1. amorphous InGaZnO4 (cooled at 270 K/ps), O atom (bonded to 2 In and 1 Ga; 3.15 Å from the defect) at an O vacancy (charge 0; the missing O was bonded to 2 In, 1 Ga and 1 Zn; nearest metals Zn at 1.8 Å, In at 1.9 Å, In at 2.7 Å, Ga at 3.3 Å and Ga at 3.5 Å): HSE06 on r2SCAN geometries (remark: such values missed their lab check; a learned potential made the glass; includes a lasting rearrangement of the glass) ¹⁷O quadrupole coupling C_Q (eQV_zz/h) 5.80 MHz